DFT results

1. the reaction CCF2* → CF2* + C* on Rh(100): harmonic transition-state theory on RPBE//rev-vdW-DF2 log10 of the forward rate coefficient in s⁻¹ at 200 °C 3.6, log10 of the forward rate coefficient in s⁻¹ at 300 °C 5.3, log10 of the forward rate coefficient in s⁻¹ at 400 °C 6.5, log10 of the reverse reaction rate per site in s⁻¹ at unit coverages and 300 °C 0.2
2. step from cyclo[C(CH2)CHCHCHCH]* and O* (initial state) to cyclo[C(CH)CHCHCHCH]* and OH* (final state) on the Ir(100) facet: harmonic transition-state theory on r2SCAN+rVV10//rev-vdW-DF2 (remark: the same calculation in rev-vdW-DF2 missed its lab check on barriers) log10 of the forward reaction rate per site in s⁻¹ at unit coverages and 200 °C 0.4, log10 of the forward reaction rate per site in s⁻¹ at unit coverages and 300 °C 2.5, log10 of the forward reaction rate per site in s⁻¹ at unit coverages and 400 °C 4.1, log10 of the reverse reaction rate per site in s⁻¹ at unit coverages and 300 °C 2.6